First-principles data

HfPd2In [P4/mmm], +0.8% biaxial strain in the (001) plane / LDA / density of states N(E) averaged over approximately E_F ± 0.2 eV: 0.526 states/eV per atom / Fermi-surface average of v_F: 3.888 10⁵ m/s / ΔE vs. the undeformed cell: 1.373 meV atom⁻¹ / average of the two in-plane principal stresses (tension taken as positive): 1.579 GPa